Within r²SCAN, a Zn atom (neighbours O at 1.91, 1.92 and 1.96 Å; nearest metal In at 2.81 Å; 2.18 Å from the defect) at an O vacancy (charge +1; the missing O was bonded to 1 In, 1 Ga and 1 Zn; nearest metals In at 1.8 Å, Ga at 2.2 Å, Zn at 2.2 Å, Zn at 2.8 Å and Ga at 3.0 Å) in amorphous InGaZnO4 quenched at 3 K/ps (remark: not checked against measurements; a learned potential made the glass; it may ionize in a larger cell; the isotropic part lacks core polarization; this form is never the stable one in HSE06) is found to have an isotropic ⁶⁷Zn hyperfine coupling of 125 MHz, a principal ⁶⁷Zn hyperfine value (smallest in size) of 117 MHz, a principal ⁶⁷Zn hyperfine value (middle in size) of 119 MHz and a principal ⁶⁷Zn hyperfine value (largest in size) of 139 MHz.